According to r²SCAN+rVV10, a single Zr adatom on Cu(100) has a shortest distance to an Cu atom at the transition state of the lowest-barrier hop of 2.40 Å, a transition-state height above the clean surface's topmost atom, for the lowest-barrier hop of 1.78 Å, a Bader charge at the saddle point of the lowest-barrier hop of 1.07 e and a magnitude of the adatom's Hirshfeld spin moment at the transition state of the lowest-barrier hop of 1.14 μB.